Calculations on Ba4Pd2Au (space group R-3m) with PET-OMAD-S (machine-learned potential) yield a formation energy from the elements of -0.44 eV atom⁻¹.

With r²SCAN, we obtain for CrMgF₆ (space group R-3) (remark: doubtful: it includes the strain energy of another functional's geometry) a formation energy from the elements of -3.15 eV atom⁻¹.